DFT results

Task: estimate the r²SCAN result for a (100) slab of Sn2CuZr [P4/nmm, No. 129] (terminated by Sn2CuZr over Sn2CuZr).
Answer: direction-averaged surface stress (tensile positive) 1.6 N/m